DFT results

At the r²SCAN+rVV10 level, substitutional Ge on the Ta site in Ta2Co (space group I4/mcm, tetragonal) (site fraction 1/16) shows a density of states within about 0.4 eV of the Fermi energy of 0.855 states/eV per atom.
At the r²SCAN+D3(BJ) level, a neutral Ti vacancy in Mg2Ti3AlS8 (space group R-3m, rhombohedral) (calculated in a cell of 28 atoms) shows a density of states within about 0.4 eV of the Fermi energy of 0.274 states/eV per atom, a spin polarization ratio near the Fermi energy of 62.52 %, a total spin magnetic moment of the cell of 1.995 μB and a largest single-site spin moment (m_max) of 0.602 μB.